Computed values

compound, space group, system, method, energy relative to the unstrained cell [meV/atom], "mean in-plane stress, positive in tension [GPa]"
cubic CuAl, Pm-3m, +2.4% (001) biaxial strain, PET-OMat-S (machine-learned potential), -0.367, 0.004